DFT results

compound  space group  theory  result
Ag6CrSiO8  I41/amd  DFT (r2SCAN)  maximum ρλ over the transport axes 531 ×10⁻¹⁶ Ω m²
Ca₂MgPd₂Ga₅  P4/mbm, tetragonal  DFT (r2SCAN)  ⟨V_Bader⟩(Ca) 13.2 Å^3; ⟨V_Bader⟩(Mg) 7.4 Å^3; ⟨V_Bader⟩(Pd) 21.0 Å^3; ⟨V_Bader⟩(Ga) 22.6 Å^3